rhombohedral Ag3K2P2Rb (R-3m, #166) | derived from AMSET without the carriers' screening of phonons (r2SCAN's bands fitted to HSE06's, with spin-orbit coupling), and from the phonons' Boltzmann equation (r2SCAN+rVV10) | dimensionless figure of merit at 600 K, optimized over hole concentration, with the phonon thermal conductivity scaled from 300 K: 0.467